1. Zr2MoCu in Fm-3m: DFT (r2SCAN) Fermi-level density of states 0.69 per eV per atom
2. TaMn2Ga5 in I4/mmm, No. 139: DFT (r2SCAN) ΔH_f -0.2 eV/atom
3. Cu3Au3Zn2 in Immm, No. 71: DFT (r2SCAN) ρ × λ (worst axis) 14.6 ×10⁻¹⁶ Ω m²
4. IrPTe in Pmn2_1, No. 31: DFT (r2SCAN) shortest Ir–P bond length 2.39 Å, shortest P–Te bond length 2.56 Å